DFT results

non-crystalline In-Ga oxide of metal composition In:Ga = 1:5, O atom (bonded to 2 In and 1 Ga; to 2 In and 2 Ga without the defect; 2.35 Å from the defect) at an O vacancy holding one H (charge -1; as H on metal; the missing O was bonded to 3 Ga; nearest metals Ga at 2.0 Å, Ga at 2.2 Å, Ga at 2.2 Å, Ga at 3.4 Å and In at 3.5 Å)
functional: HSE06 on r2SCAN geometries
remark: such values missed their lab check; a learned potential made the glass; it may ionize in a larger cell; metals trap two of the electrons, and in HSE06 such forms are almost never as stable as charge +1
electric quadrupole coupling constant C_Q of the O-17 nucleus: -5.29 MHz

h-BN (P63/mmc), C on N's site next to Si on B's site, at the measured lattice, charge +1, spin 1/2, about Cs symmetry, nucleus: Si with 3 N at 1.67 to 1.94 Å and 1 C at 1.74 Å, part of the defect, 1.74 Å from the atom with the most spin
functional: r2SCAN on HSE06 geometries
remark: the isotropic part lacks core polarization
²⁹Si isotropic hyperfine coupling constant: 37.0 MHz
anisotropic ²⁹Si hyperfine constant b (A∥ = a + 2b): -4.16 MHz

BiSbTe<sub>3</sub> (P2/m), Al<sub>i</sub>, alloy with ordered site occupancies
functional: r2SCAN+rVV10 with HSE06 band edges
remark: a lower state may be missing; a further charge may be stable; this method missed its lab check
maximum stable charge state: 3 e
q<sub>min</sub> (lowest stable charge state): 1 e

densified a-SiO<sub>2</sub>, reaction Si-O + HCl → Si-Cl + H-O of one molecule with one Si-O bond, single reaction site picked for a low TS: breaking bond 1.65 Å, first shell of attacked Si 4 O, first shell of leaving O 2 Si, angle at leaving atom 116°
functional: PBE0-D3(BJ) on r2SCAN+rVV10 geometries
remark: barely checked against measurements; the glass is a bond-switching model; probably about 0.2 eV too low, to judge by coupled cluster on molecules
energy of the transition state with respect to the separated reactants (free molecule and glass): 0.76 eV
reaction barrier measured from the molecule's most stable state beside the bond: 1.15 eV

SiHI<sub>2</sub> on the Si-terminated RhSi(011) surface (MnP type, axes b < a < c) with a precoverage of 12.6 Si per nm², 1.58 nm² surface supercell
functional: rev-vdW-DF2
remark: this method missed its lab check on clean surfaces; an adsorbed state may be short-lived; the search may have missed a lower arrangement of the layer
adsorption energy penalty vs. the clean surface (positive = weaker binding): 0.80 eV

GaN(10-10) (clean surface), surface Ga atom (bonded to 3 N, and to O of the adsorbate; level with the adsorbate-free surface's top heavy atom; one of 2 alike) beside reacted RuO4 (split into O3Ru (on Ga and N) and O (on Ga)), surface concentration Γ = 1.01 nm⁻²
functional: r2SCAN+rVV10
remark: other products may be lower
minimum Ga–N bond length: 1.85 Å
longest Ga–N bond length: 1.98 Å
Ga(surface)-O(adsorbate) bond distance: 1.98 Å

trigonal yttrium oxyfluoride, N<sub>O</sub>
functional: DD-RSH-CAM
remark: this method missed its lab check on levels
zero-phonon line for electron capture in charge state 0: 4.63 eV
E<sub>rel</sub> (e⁻ capture at q = 0): 1.38 eV
avg. phonon energy (e⁻ capture at q = 0): 50 meV
Huang–Rhys factor (lower bound) for electron capture in the 0 charge state: 27.7
classical NMP barrier (e⁻ capture, initial charge state 0): 1.91 eV
vertical emission energy for radiative electron capture by the 0 state: 3.25 eV

the product complex of the gas-phase protolysis WF6 + CH3C(O)OH → W(CH3C(O)O)F5 + HF, singlet
functional: ωB97X-D3(BJ)
ΔS(298 K, 1 bar) relative to separated reactants: -137.8 J/(mol K)
sum of Hirshfeld charges on the atoms of the first reactant: -0.16 e

H_i near the SiO<sub>2</sub>/Al<sub>0.25</sub>Ga<sub>0.75</sub>N interfaces (polar faces of Al<sub>0.25</sub>Ga<sub>0.75</sub>N), 3.6 Å into the a-SiO<sub>2</sub> layer from interface 1 with the (0001) metal face of Al<sub>0.25</sub>Ga<sub>0.75</sub>N, bonds to 1 O when charged +1, to 1 Si when charged -1
functional: HSE06 hybrid DFT
remark: one site in one model; the defect moves or rebonds away from this site
net magnetic moment (spin only) in charge state -1: 0.00 Bohr magnetons
nearest-neighbor distance of the H atom, to Si, charge state -1: 1.468 Å
intrinsic atomic orbital (IAO) partial charge of H in charge state -1: -0.19 e

Mo at the (11-21)[1-100] symmetric tilt grain boundary in hcp Ru, Ru-site substitution, solute areal density 4.77 nm⁻²
functional: r2SCAN + Landauer transport
remark: this method missed its lab check on pure metals' clean boundaries; may not be converged
impurity-induced excess boundary resistance (resistance × area): 0.087 fΩ m²
specific resistance (resistance × area): 0.483 fΩ m²
mean reflection coefficient for electrons: 43.1 %
conductance per area from the Landauer formula: 0.8936 ×10¹⁵ S/m²

a 4-atom Bi cluster on bare TiC(100), unreacted with the surface
functional: r2SCAN+rVV10
remark: this method missed its lab check
E(heaped or upright) − E(flat-lying): 1.18 eV

zircon-type ZrSiO<sub>4</sub>, P<sub>Si</sub>-Va<sub>Si</sub> associate, charge 0, spin 1/2, about Cs symmetry, nucleus: Zr with 8 O at 2.11 to 2.27 Å, 4.83 Å from the atom with the most spin
functional: r2SCAN on HSE06 geometries
⁹¹Zr nuclear quadrupole coupling constant (NQCC): -15.1 MHz
N↑ − N↓ in the atom's Voronoi cell: -0.001 electrons

In<sub>2</sub>O<sub>3</sub> in the amorphous state, O atom (bonded to 4 In; 3.94 Å from the defect) at an O vacancy holding one H (charge +1; as H on metal; the missing O was bonded to 4 In; nearest metals In at 2.0 Å, In at 2.4 Å, In at 2.5 Å, In at 2.6 Å and In at 3.4 Å)
functional: LAK on r2SCAN geometries
remark: such values missed their lab check; a learned potential made the glass
electric quadrupole coupling constant C_Q of the O-17 nucleus: -1.67 MHz

Mo (molybdenum) (Im-3m), pair of hydrogen interstitials, supercell with 108 lattice sites
functional: RPBE on rescaled r2SCAN geometries
remark: not checked against measurements
binding energy of the lowest-energy configuration found (positive = attractive): 0.029 eV

t-phase Hf<sub>0.5</sub>Zr<sub>0.5</sub>O<sub>2</sub> (P42/nmc) with 6.25% Ca (cation-site basis) and 3.12% compensating O vacancies (O-site basis), in-plane lattice fixed to the polar phase's (111) plane at -2% biaxial strain, most stable orientation of this phase, one Hf<sub>15</sub>Zr<sub>15</sub>Ca<sub>2</sub>O<sub>62</sub> special quasirandom structure
functional: DFT (PBEsol)
remark: the same calculation in r2SCAN+rVV10 missed its lab check; the tetragonal cell is distorted, and is tetragonal only on average
relative energy with respect to the ferroelectric Pca2_1 film: -40.7 meV per formula unit

bare Cu(110) substrate, ordered monolayer of the amine C18H39N (R-NH2 → RNH2*, R = octadecyl), 5.58 molecules/nm², 1 per cell
functional: rev-vdW-DF2
remark: this kind of calculation missed its lab check; such tilts were far too large
tail-group tilt (from surface normal): 20 °

HfZrO4 (Pc), Si on Hf's site next to W on Hf's site, polar orthorhombic phase, Hf and Zr in alternate (001) planes, charge 0, spin 1, about C1 symmetry, nucleus: Si with 4 O at 1.65 to 1.70 Å, part of the defect, 4.15 Å from the atom with the most spin
functional: r2SCAN on HSE06 geometries
remark: the isotropic part lacks core polarization
²⁹Si isotropic hyperfine coupling constant: -0.91 MHz
anisotropic ²⁹Si hyperfine constant b (A∥ = a + 2b): -0.27 MHz

isolated Ti adatom on Al(111) under 3% biaxial tensile strain
functional: r2SCAN+rVV10
ΔE for adatom–surface atom exchange: -1.967 eV

Ti<sub>2</sub>N (dititanium nitride) (P4<sub>2</sub>/mnm), Pd dissolved, chemical potentials bounded by the elemental phases or spontaneous vacancy formation, competing compounds not considered
functional: optB86b-vdW on r2SCAN geometries
remark: not checked against measurements
equilibrium interstitial diffusion activation energy Q in the Ti-rich limit, measured from its lowest-energy site: 1.34 eV
equilibrium interstitial diffusion activation energy Q in the N-rich limit, measured from its lowest-energy site: 3.52 eV

monoclinic ZrO2 (P21/c), Hf on Zr's site next to Nb on Zr's site, charge -1, spin 1, about C1 symmetry, nucleus: O with 3 Zr at 2.14 to 2.22 Å and 1 Nb at 2.27 Å, 2.27 Å from the atom with the most spin
functional: r2SCAN on HSE06 geometries
eQV_zz/h at the ¹⁷O nucleus: -1.19 MHz
N↑ − N↓ in the atom's Voronoi cell: 0.045 electrons

amorphous In-Ga-Zn-O (In:Ga:Zn = 1:3:2), Ga atom (bonded to 5 O; 3.31 Å from the defect) at interstitial H (charge -1; as H on metal; nearest metals Ga at 1.6 Å, Zn at 1.8 Å, Ga at 3.1 Å, In at 3.2 Å and Ga at 3.3 Å)
functional: r2SCAN meta-GGA
remark: not checked against measurements; a learned potential made the glass; usually not the lowest form at this charge; without the cell's charged background, about 0.2 eV higher per unit of positive charge; with the core hole its sign may differ
Ga 1s binding energy shift in the initial-state approximation, relative to the Ga mean in the pristine film: 0.06 eV
initial-state Ga 1s core-level binding energy shift relative to the same atom in the defect-free structure: 0.12 eV

amorphous In-Zn oxide (In:Zn = 1:2), In atom (bonded to 4 O; to 5 O without the defect; 2.70 Å from the defect) at an O vacancy (charge 0; the missing O was bonded to 2 In and 2 Zn; nearest metals In at 1.8 Å, Zn at 1.8 Å, Zn at 2.5 Å, In at 2.7 Å and Zn at 3.1 Å)
functional: r2SCAN meta-GGA
remark: such values missed their lab check, which had only other elements; a learned potential made the glass
¹¹⁵In C_Q: -102 MHz
η<sub>Q</sub>: 0.68

rocksalt magnesium oxide, Ti<sub>Mg</sub>-Va<sub>O</sub> associate, charge 0, spin 1, about C4v symmetry, nucleus: Ti with 5 O at 2.14 to 2.27 Å, part of the defect and with the most spin
functional: DD-PBE0 on HSE06 geometries
remark: transition-metal guests' couplings missed their lab check; the orbital term is left out, and may be large
A<sub>dip</sub>(⁴⁷Ti) (A∥ = A<sub>iso</sub> + 2A_dip): -7.50 MHz

Cl migration in bulk fcc Ag
functional: DFT (PBEsol)
remark: the same calculation in r2SCAN missed its lab check
relative energy of substitutional Cl, referenced to the most stable Cl state there: 0.00 eV
energy of the Cl–vacancy complex on Ag sites above the most stable Cl configuration there: 0.57 eV
relative energy of the Cl interstitial or interstitialcy, referenced to the most stable Cl state there: 2.28 eV

N substituting for O near the a-Al<sub>2</sub>O<sub>3</sub>/a-InGaZn<sub>4</sub>O<sub>7</sub> interface, 2.3 Å into the amorphous Al2O3 from interface 1, at a site bonded to 4 Al, Fermi level at the VBM of amorphous InGaZn4O7, against N2 molecules and O2 molecules
functional: r2SCAN meta-GGA
remark: one site in one model; not checked against measurements
E<sub>f</sub> (q = +1): 4.76 eV
E<sub>f</sub> (q = 0): 5.45 eV
E<sub>f</sub> (q = -1): 6.70 eV

amorphous Si2N2O with 1.7 NH2, 3.4 OH and 3.4 NH per nm², reaction NH2* + H2S → SH* + NH3 (surface group's replacement), 1.18 nm² cell
functional: transition-state theory on r2SCAN+rVV10
remark: not checked against measurements; a higher saddle may lie on the way; its edge-sharing tetrahedra may be unusually reactive; one patch of a glass that a learned potential made
log10 reaction rate (s⁻¹ per free site, from the gas, 1 Torr, 100 °C): -1.3
log10 reaction rate (s⁻¹ per free site, from the gas, 1 Torr, 200 °C): -0.7
log10 reaction rate (s⁻¹ per free site, from the gas, 1 Torr, 300 °C): -0.3
log10 reaction rate (s⁻¹ per free site, from the gas, 1 Torr, 400 °C): 0.0
log10 of the rate constant (s⁻¹) for reaction from the adsorbed state at 100 °C: 3.7
log10 of the rate constant (s⁻¹) for reaction from the adsorbed state at 200 °C: 5.3

clean rutile GeO<sub>2</sub>(110) slab, ordered monolayer of the alcohol C18H38O (R-OH → RO* + H*, R = octadecyl, H* on a surface anion), 3.74 molecules/nm², 2 per cell
functional: BEEF-vdW on rev-vdW-DF2 geometries
remark: this kind of calculation missed its lab check; sensitive to the slab's thickness; such changes were mostly too negative; protons moved, so the layer isn't quite the equation's product
vacuum level shift ΔE<sub>vac</sub> on coating, excluding band bending: -2.25 eV

SiO<sub>2</sub>/4H-SiC(1-100) interface, Si atom (bonded to 1 H at 1.74 Å and 4 C at 1.89 to 1.95 Å; bonded to the added H; 4.7 Å into the 4H-SiC from the interface) at interstitial H (charge -1; 5.5 Å into the 4H-SiC from the interface) in a stack
functional: r2SCAN ΔSCF on HSE06 geometries
remark: atoms' shifts narrowly missed their lab check; one small model of the interface; the frozen core made Si's shifts 12% too large in test molecules
Si 2p chemical shift relative to the same atom in the absence of the defect: -0.63 eV

diamond cubic silicon (Fd-3m), S<sub>Si</sub>-Ni<sub>i</sub> associate, charge 0, atom: Si with 1 Ni at 2.29 Å, 3 Si at 2.35 to 2.40 Å and 1 S at 2.37 Å, 2.3 Å from the defect
functional: PBEsol ΔSCF on r2SCAN geometries
remark: such values missed their lab check; one k-point can split like atoms by about 0.3 eV; the frozen core may make Si's shifts 10 to 20% too large
Si 2p core-level binding energy shift from the defect-free crystal: 0.54 eV

gaseous SbCl3(NHMe2), name: trichloro(dimethylamine)antimony
functional: ωB97M-V//ωB97X-D3(BJ)
Cl 3p character of the vertically ionized orbital: 31 %
N 2p character of the vertically ionized orbital: 26 %
Sb 5s character of the vertically ionized orbital: 16 %
Sb 5p character of the vertically ionized orbital: 15 %
H 1s character of the vertically ionized orbital: 5 %
RMS radius of the orbital vacated by vertical ionization: 2.4 Å

Me-amd* → CH<sub>3</sub>NC(CH<sub>3</sub>)NCH<sub>2</sub>* + H* on the (0001) facet of cobalt, Me-amd: N,N'-dimethylacetamidinate
functional: rev-vdW-DF2
remark: not checked against measurements
ΔE<sub>r</sub> (each adsorbed species calculated separately): -0.08 eV

hydroxylated monoclinic HfO<sub>2</sub> (-111) with terminal OH, bridging OH and H<sub>2</sub>O densities of 2.3, 2.3 and 2.3 nm⁻² respectively, reaction O-H* + InMe3 → O-InMe2* + CH4 (first ligand exchange), surface cell area 1.31 nm²
functional: transition-state theory on rev-vdW-DF2//r2SCAN+rVV10
remark: r2SCAN+rVV10 missed its lab check on barriers
base-10 logarithm of the per-site rate (s⁻¹, per free site) of barrier crossing from the gas at 1 Torr and 100 °C: 3.2
base-10 logarithm of the per-site rate (s⁻¹, per free site) of barrier crossing from the gas at 1 Torr and 200 °C: 2.4
base-10 logarithm of the per-site rate (s⁻¹, per free site) of barrier crossing from the gas at 1 Torr and 300 °C: 1.9
base-10 logarithm of the per-site rate (s⁻¹, per free site) of barrier crossing from the gas at 1 Torr and 400 °C: 1.6